When Li2RhGa (F-43m) is calculated with r²SCAN + SOC + Boltzmann transport (remark: the same calculation in r2SCAN missed its lab check), the intrinsic (phonon-limited) resistivity ρ at 295 K is 8.33 μΩ-cm, the intrinsic (phonon-limited) resistivity ρ at 373 K is 10.8 μΩ-cm and the intrinsic (phonon-limited) resistivity ρ at 673 K is 20.3 μΩ-cm.
When LuCoC2 (lutetium cobalt carbide) (Amm2, no. 38) (lattice parameters a < b < c) is calculated with r²SCAN + Boltzmann transport with electron-phonon scattering (remark: this method missed its lab check), the electrical resistivity due to phonon scattering at 295 K, current along a is 26.6 μΩ-cm, the b-axis phonon-limited resistivity at 295 K is 75.6 μΩ-cm, the ρph along the c axis at 295 K is 51.3 μΩ-cm, the phonon-limited electrical resistivity at 295 K from the direction-averaged conductivity is 42.7 μΩ-cm and the electron mean free path at 295 K, ρλ/ρph is 4.85 nm.
We ran PBEsol + Boltzmann transport on SrPt3Al2 (P6/mmm) (remark: the same calculation in r2SCAN missed its lab check; the lattice has imaginary phonons at 295 K in one or more functionals) and found that its electrical resistivity due to phonon scattering at 295 K, current along a is 26.8 μΩ-cm, its ρph along the c axis at 295 K is 5.09 μΩ-cm and its directionally averaged electron-phonon resistivity at 295 K is 11.1 μΩ-cm.
When LiPtIn2 (Fm-3m) is calculated with RPBE + Boltzmann transport with electron-phonon scattering (remark: the same calculation in r2SCAN missed its lab check), the intrinsic (phonon-limited) resistivity ρ at 295 K is 9.36 μΩ-cm and the electron mean free path at 295 K, ρλ/ρph is 13.9 nm.
When bcc V is calculated with RPBE + Boltzmann transport (remark: the mean free path is too short for Boltzmann transport to be reliable), the intrinsic (phonon-limited) resistivity ρ at 295 K is 25.7 μΩ-cm, the intrinsic (phonon-limited) resistivity ρ at 373 K is 32.9 μΩ-cm and the intrinsic (phonon-limited) resistivity ρ at 673 K is 58.5 μΩ-cm.
We ran r²SCAN + Boltzmann transport with electron-phonon scattering on khatyrkite (CuAl2) (remark: this method missed its lab check) and found that its electrical resistivity due to phonon scattering at 295 K, current along a is 5.51 μΩ-cm, its ρph along the c axis at 295 K is 5.27 μΩ-cm, its phonon-limited electrical resistivity at 295 K from the direction-averaged conductivity is 5.43 μΩ-cm and its electron mean free path at 295 K, ρλ/ρph is 14.5 nm.
We ran r²SCAN + Boltzmann transport on Ta2AlC MAX phase (P6_3/mmc, no. 194) (remark: this method missed its lab check) and found that its electrical resistivity due to phonon scattering at 295 K, current along a is 9.72 μΩ-cm, its ρph along the c axis at 295 K is 51.6 μΩ-cm and its directionally averaged electron-phonon resistivity at 295 K is 13.3 μΩ-cm.
When the Li-Au-Ga compound Li2AuGa (F-43m, no. 216) is calculated with r²SCAN + Boltzmann transport with electron-phonon scattering (remark: this method missed its lab check), the intrinsic (phonon-limited) resistivity ρ at 295 K is 8.53 μΩ-cm and the electron mean free path at 295 K, ρλ/ρph is 10.5 nm.
We ran r²SCAN + Boltzmann transport with electron-phonon scattering on the Nb-Pd compound NbPd2 (Immm, no. 71) (lattice parameters a < b < c) (remark: this method missed its lab check) and found that its electrical resistivity due to phonon scattering at 295 K, current along a is 9.85 μΩ-cm, its b-axis phonon-limited resistivity at 295 K is 10.5 μΩ-cm, its ρph along the c axis at 295 K is 20.5 μΩ-cm, its phonon-limited electrical resistivity at 295 K from the direction-averaged conductivity is 12.2 μΩ-cm and its electron mean free path at 295 K, ρλ/ρph is 7.11 nm.
We ran RPBE + Boltzmann transport with electron-phonon scattering on rock-salt YSb (Fm-3m) (remark: the same calculation in r2SCAN missed its lab check; without dispersion, so weakly bound layers or chains may lie too far apart) and found that its intrinsic (phonon-limited) resistivity ρ at 295 K is 23.8 μΩ-cm and its electron mean free path at 295 K, ρλ/ρph is 26.6 nm.
We ran r²SCAN + Boltzmann transport with electron-phonon scattering on YAg2 (I4/mmm) (remark: this method missed its lab check) and found that its electrical resistivity due to phonon scattering at 295 K, current along a is 10.9 μΩ-cm, its ρph along the c axis at 295 K is 11.2 μΩ-cm, its phonon-limited electrical resistivity at 295 K from the direction-averaged conductivity is 11.0 μΩ-cm and its electron mean free path at 295 K, ρλ/ρph is 15.0 nm.
When the Y-Pd compound YPd (Cmcm, no. 63) (b > c > a) is calculated with RPBE + Boltzmann transport with electron-phonon scattering (remark: the same calculation in r2SCAN missed its lab check), the electrical resistivity due to phonon scattering at 295 K, current along a is 15.1 μΩ-cm, the b-axis phonon-limited resistivity at 295 K is 24.6 μΩ-cm, the ρph along the c axis at 295 K is 10.3 μΩ-cm, the phonon-limited electrical resistivity at 295 K from the direction-averaged conductivity is 14.7 μΩ-cm and the electron mean free path at 295 K, ρλ/ρph is 8.82 nm.
When α-WC is calculated with RPBE + Boltzmann transport (remark: the same calculation in r2SCAN missed its lab check), the electrical resistivity due to phonon scattering at 295 K, current along a is 13.2 μΩ-cm, the ρph along the c axis at 295 K is 12.8 μΩ-cm and the directionally averaged electron-phonon resistivity at 295 K is 13.1 μΩ-cm.
When fcc NiH is calculated with r²SCAN + Boltzmann transport with electron-phonon scattering (remark: this method missed its lab check), the intrinsic (phonon-limited) resistivity ρ at 295 K is 4.74 μΩ-cm and the electron mean free path at 295 K, ρλ/ρph is 14.7 nm.
When In (I4/mmm) is calculated with RPBE + Boltzmann transport, the electrical resistivity due to phonon scattering at 295 K, current along a is 11.3 μΩ-cm, the ρph along the c axis at 295 K is 11.4 μΩ-cm and the directionally averaged electron-phonon resistivity at 295 K is 11.3 μΩ-cm.
When L10 TiGa is calculated with RPBE + Boltzmann transport with electron-phonon scattering (remark: the same calculation in r2SCAN missed its lab check), the electrical resistivity due to phonon scattering at 295 K, current along a is 13.9 μΩ-cm, the ρph along the c axis at 295 K is 31.0 μΩ-cm, the phonon-limited electrical resistivity at 295 K from the direction-averaged conductivity is 17.0 μΩ-cm and the electron mean free path at 295 K, ρλ/ρph is 5.60 nm.
When ZrNi2Si2 (zirconium nickel silicide) (I4/mmm, no. 139) is calculated with PBEsol + Boltzmann transport (remark: the same calculation in r2SCAN missed its lab check), the electrical resistivity due to phonon scattering at 295 K, current along a is 15.3 μΩ-cm, the ρph along the c axis at 295 K is 8.53 μΩ-cm and the directionally averaged electron-phonon resistivity at 295 K is 12.1 μΩ-cm.
When NiAs-type PtBi (P6_3/mmc, no. 194) is calculated with r²SCAN + Boltzmann transport (remark: this method missed its lab check), the electrical resistivity due to phonon scattering at 295 K, current along a is 10.2 μΩ-cm, the ρph along the c axis at 295 K is 15.0 μΩ-cm and the directionally averaged electron-phonon resistivity at 295 K is 11.4 μΩ-cm.
We ran RPBE + Boltzmann transport with electron-phonon scattering on B2 YAu (remark: the same calculation in r2SCAN missed its lab check) and found that its intrinsic (phonon-limited) resistivity ρ at 295 K is 22.8 μΩ-cm and its electron mean free path at 295 K, ρλ/ρph is 5.60 nm.
We ran RPBE + Boltzmann transport on LaNi2Si (R-3m) (remark: the same calculation in r2SCAN missed its lab check) and found that its electrical resistivity due to phonon scattering at 295 K, current along a is 14.1 μΩ-cm, its ρph along the c axis at 295 K is 51.8 μΩ-cm and its directionally averaged electron-phonon resistivity at 295 K is 18.6 μΩ-cm.
When CsCl-type RhAl is calculated with r²SCAN + Boltzmann transport (remark: this method missed its lab check), the intrinsic (phonon-limited) resistivity ρ at 295 K is 4.09 μΩ-cm, the intrinsic (phonon-limited) resistivity ρ at 373 K is 5.40 μΩ-cm and the intrinsic (phonon-limited) resistivity ρ at 673 K is 10.2 μΩ-cm.
We ran PBEsol + Boltzmann transport on rock-salt NbC (Fm-3m) (remark: the same calculation in r2SCAN missed its lab check; the mean free path is too short for Boltzmann transport to be reliable) and found that its intrinsic (phonon-limited) resistivity ρ at 295 K is 17.9 μΩ-cm, its intrinsic (phonon-limited) resistivity ρ at 373 K is 23.8 μΩ-cm and its intrinsic (phonon-limited) resistivity ρ at 673 K is 45.2 μΩ-cm.
When L12 Mg3In (Pm-3m, no. 221) is calculated with PBEsol + Boltzmann transport (remark: the same calculation in r2SCAN missed its lab check), the intrinsic (phonon-limited) resistivity ρ at 295 K is 5.86 μΩ-cm, the intrinsic (phonon-limited) resistivity ρ at 373 K is 7.51 μΩ-cm and the intrinsic (phonon-limited) resistivity ρ at 673 K is 13.7 μΩ-cm.
We ran RPBE + Boltzmann transport on Heusler LiAg2In (remark: the same calculation in r2SCAN missed its lab check) and found that its intrinsic (phonon-limited) resistivity ρ at 295 K is 8.94 μΩ-cm, its intrinsic (phonon-limited) resistivity ρ at 373 K is 11.4 μΩ-cm and its intrinsic (phonon-limited) resistivity ρ at 673 K is 20.8 μΩ-cm.
We ran RPBE + Boltzmann transport with electron-phonon scattering on delafossite CoPdO2 (remark: the same calculation in r2SCAN missed its lab check) and found that its electrical resistivity due to phonon scattering at 295 K, current along a is 4.77 μΩ-cm, its ρph along the c axis at 295 K is 301 μΩ-cm, its phonon-limited electrical resistivity at 295 K from the direction-averaged conductivity is 7.10 μΩ-cm and its electron mean free path at 295 K, ρλ/ρph is 28.4 nm.
We ran PBEsol + Boltzmann transport with electron-phonon scattering on rock-salt HfN (Fm-3m) (remark: the same calculation in r2SCAN missed its lab check) and found that its intrinsic (phonon-limited) resistivity ρ at 295 K is 10.7 μΩ-cm and its electron mean free path at 295 K, ρλ/ρph is 6.03 nm.
We ran PBEsol + Boltzmann transport on the Li-Ag-Al compound Li2AgAl (F-43m, no. 216) (remark: the same calculation in r2SCAN missed its lab check) and found that its intrinsic (phonon-limited) resistivity ρ at 295 K is 6.37 μΩ-cm, its intrinsic (phonon-limited) resistivity ρ at 373 K is 8.36 μΩ-cm and its intrinsic (phonon-limited) resistivity ρ at 673 K is 15.7 μΩ-cm.
When B19 WIr is calculated with RPBE + Boltzmann transport (remark: the same calculation in r2SCAN missed its lab check), the electrical resistivity due to phonon scattering at 295 K, current along a is 11.9 μΩ-cm, the b-axis phonon-limited resistivity at 295 K is 11.7 μΩ-cm, the ρph along the c axis at 295 K is 12.2 μΩ-cm and the directionally averaged electron-phonon resistivity at 295 K is 11.9 μΩ-cm.
We ran r²SCAN + Boltzmann transport on Li2RhAl (F-43m) (remark: this method missed its lab check) and found that its intrinsic (phonon-limited) resistivity ρ at 295 K is 7.36 μΩ-cm, its intrinsic (phonon-limited) resistivity ρ at 373 K is 9.64 μΩ-cm and its intrinsic (phonon-limited) resistivity ρ at 673 K is 18.3 μΩ-cm.
We ran r²SCAN + Boltzmann transport on NiAs-type IrSn (P63/mmc) (remark: this method missed its lab check) and found that its electrical resistivity due to phonon scattering at 295 K, current along a is 7.83 μΩ-cm, its ρph along the c axis at 295 K is 17.2 μΩ-cm and its directionally averaged electron-phonon resistivity at 295 K is 9.56 μΩ-cm.
When D022-TiGa3 is calculated with PBEsol + Boltzmann transport (remark: the same calculation in r2SCAN missed its lab check), the electrical resistivity due to phonon scattering at 295 K, current along a is 11.1 μΩ-cm, the ρph along the c axis at 295 K is 12.4 μΩ-cm and the directionally averaged electron-phonon resistivity at 295 K is 11.5 μΩ-cm.
We ran PBEsol + Boltzmann transport with electron-phonon scattering on B11 TiAu (P4/nmm, no. 129) (remark: the same calculation in r2SCAN missed its lab check) and found that its electrical resistivity due to phonon scattering at 295 K, current along a is 12.3 μΩ-cm, its ρph along the c axis at 295 K is 29.2 μΩ-cm, its phonon-limited electrical resistivity at 295 K from the direction-averaged conductivity is 15.2 μΩ-cm and its electron mean free path at 295 K, ρλ/ρph is 9.05 nm.